| Compound | Case | Functional | Remark | Result |
|---|---|---|---|---|
| Ta(CH₃)₂Cl₂ on the Si-terminated (101̄2) surface of TaSi₂ | - | RPBE//rev-vdW-DF2 | the same calculation in rev-vdW-DF2 missed its lab check; the surface itself rearranges; some starts fell apart, so it may be short-lived | ΔE_form (ref. Ta(s), CH₄(g), HCl(g), H₂(g)) 0.28 eV |
| interstitial fluorine in low-density amorphous InGaZnO₄ (5.24 g/cm³) | fluoride when the charge is -1, F bridging Zn, Zn and In at 2.13, 2.17 and 2.28 Å respectively, Fermi level at the CB minimum, μ_F taken from ½F₂ | DD-PBE0 | a learned potential made the glass; not checked against measurements; one site in one model | formation energy in charge state -1 -3.70 eV |
| Mo(CH3) adsorbed on Mo(110) | - | rev-vdW-DF2 | this method missed its lab check | formation energy, ΔE_form, using solid Mo, CH₄ gas and H₂ gas as references 1.36 eV |
| substitutional nitrogen impurity (N_O) in amorphous In-Ga-Zn-O of composition In:Ga:Zn = 1:4:1 | in place of an O atom that had three Ga neighbors at 1.83, 1.87 and 1.97 Å, Fermi level at the bottom of the conduction band, with 1/2 N₂ and 1/2 O₂ as references | r2SCAN | a learned potential made the glass; not checked against measurements, and a related check on crystals missed; a single hole may be bound too weakly; one site in one model | formation energy in charge state 0 4.76 eV |
| an O vacancy near the interface of amorphous HfO2 on amorphous Al2O3 | 4.2 Å into the amorphous Al2O3 from interface 2, at a site bonded to 3 Al, Fermi level at the VBM of amorphous HfO2, against O2 molecules | r2SCAN | one site in one model; a nearby site is lower; a lower state of another sort isn't counted; a lower structure may be missing; not checked against measurements | defect formation energy in charge state +2 0.82 eV |
| CH3C(CH)CC(CH)CH3 adsorbed on Ru(10-11) | - | optB88-vdW//rev-vdW-DF2 | the same calculation in rev-vdW-DF2 missed its lab check | formation energy with CH₄(g) and H₂(g) as reference states 4.60 eV |
| AlHCp adsorbed on Al/Co-terminated CoAl(110) | - | rev-vdW-DF2 | this method missed its lab check | formation energy, ΔE_form, using solid Al, CH₄ gas and H₂ gas as references 3.36 eV |
| MoO on the Si-terminated (110) surface of Mo₅Si₃ | - | r2SCAN+rVV10//rev-vdW-DF2 | the same calculation in rev-vdW-DF2 missed its lab check | formation energy, ΔE_form, using solid Mo, H₂O gas and H₂ gas as references 0.28 eV |